Simulation summary

antiphase boundary on (0 0 1) with displacement vector 1/2[1 -1 0] in L12 Al3Li | DFT-PBEsol (remark: not checked against measurements) | anti-phase boundary energy (APBE) 0.085 J/m2